r2SCAN+rVV10 run on C₃H₁₀N₁₀O [P-1, #2] finished: elastic constant (C11) = 19.4 GPa, elastic constant (C12) = 10.0 GPa, elastic constant (C13) = 11.9 GPa, elastic constant (C22) = 54.5 GPa, elastic constant (C23) = 15.0 GPa, elastic constant (C33) = 47.7 GPa
r2SCAN+U run on Sr3Mn2O7 [I4/mmm] finished: elastic constant (C11) = 293 GPa, elastic constant (C12) = 87.1 GPa, elastic constant (C13) = 84.9 GPa, elastic constant (C33) = 271 GPa, elastic constant (C44) = 84.6 GPa, elastic constant (C66) = 115 GPa
r2SCAN+rVV10 run on TiTeSe₄ [C2/m, #12] finished: elastic constant (C44) = 41.4 GPa, elastic constant (C55) = 27.3 GPa, elastic constant (C66) = 13.4 GPa, elastic constant (C15) = -12.4 GPa, elastic constant (C25) = -2.9 GPa, elastic constant (C35) = -27.4 GPa
r2SCAN+rVV10 run on C₆H₁₆Cl₂P₂Sn [P-1, #2] finished: elastic constant (C11) = 20.2 GPa, elastic constant (C12) = 7.2 GPa, elastic constant (C13) = 11.7 GPa, elastic constant (C22) = 22.5 GPa, elastic constant (C23) = 8.5 GPa, elastic constant (C33) = 21.6 GPa
r2SCAN+rVV10 run on CuC₁₀N₂H₆I₄Br₂ [P-1, #2] finished: elastic constant (C11) = 25.8 GPa, elastic constant (C12) = 4.8 GPa, elastic constant (C13) = 15.6 GPa, elastic constant (C22) = 25.4 GPa, elastic constant (C23) = 6.3 GPa, elastic constant (C33) = 18.8 GPa
r2SCAN run on Ta-Nb-Mo compound Ta₄Nb₄Mo₃ [C2/m, #12] finished: elastic constant (C46) = -11.6 GPa
r2SCAN run on Co-Ni compound CoNi [P4/nmm, #129] finished: elastic constant (C11) = 404 GPa, elastic constant (C12) = 90.6 GPa, elastic constant (C13) = 171 GPa, elastic constant (C33) = 312 GPa, elastic constant (C44) = 154 GPa, elastic constant (C66) = 59.4 GPa
r2SCAN+rVV10 run on hafnium selenite [R3, #146] finished: elastic constant (C11) = 87.8 GPa, elastic constant (C12) = 22.8 GPa, elastic constant (C13) = 12.8 GPa, elastic constant (C33) = 30.3 GPa, elastic constant (C44) = 15.2 GPa, elastic constant (C14) = 4.0 GPa
r2SCAN+rVV10 run on C₂₈H₁₈Cl₆ [P-1, #2] finished: elastic constant (C11) = 18.2 GPa, elastic constant (C12) = 9.9 GPa, elastic constant (C13) = 10.3 GPa, elastic constant (C22) = 13.5 GPa, elastic constant (C23) = 7.8 GPa, elastic constant (C33) = 23.6 GPa
r2SCAN run on hafnium titanium gallium antimonide (Hf₃Ti₇Ga₃Sb₃) [P-62m, #189] finished: elastic constant (C11) = 228 GPa, elastic constant (C12) = 123 GPa, elastic constant (C13) = 47.3 GPa, elastic constant (C33) = 245 GPa, elastic constant (C44) = 62.6 GPa
r2SCAN run on calcium bismuth oxide (CaBiO₃) [P2₁/c, #14] finished: elastic constant (C46) = -2.7 GPa
r2SCAN run on TlGa(SeO₄)₂ [C2/m, #12] finished: elastic constant (C46) = 3.1 GPa
r2SCAN run on V-W-Mo compound VW₂Mo₅ [I4/mmm, #139] finished: elastic constant (C11) = 491 GPa, elastic constant (C12) = 169 GPa, elastic constant (C13) = 169 GPa, elastic constant (C33) = 493 GPa, elastic constant (C44) = 110 GPa, elastic constant (C66) = 111 GPa
r2SCAN run on ordered RuGe₀.₅Si₀.₅ [P4/mmm, #123] finished: elastic constant (C11) = 488 GPa, elastic constant (C12) = 137 GPa, elastic constant (C13) = 147 GPa, elastic constant (C33) = 465 GPa, elastic constant (C44) = 71.5 GPa, elastic constant (C66) = 67.5 GPa
r2SCAN run on silver zirconium fluoride (Ag₂ZrF₆) [P2₁/c, #14] finished: elastic constant (C46) = 0.6 GPa
r2SCAN run on antiperovskite Sc3InN [Pm-3m] finished: elastic constant (C11) = 227 GPa, elastic constant (C12) = 56.3 GPa, elastic constant (C44) = 91.8 GPa